Simulation summary

glassy Si$_{0.49}$Y$_{0.3}$Al$_{0.21}$O$_{1.313}$N$_{0.288}$
functional: r2SCAN+rVV10
remark: a learned potential made the glass
gravimetric density: 3.572 g/cm^3
modulus of elasticity in tension: 112 GPa
mean cation coordination number: 4.82
average bond length: 1.960 Å
formation energy: -2.92 eV atom⁻¹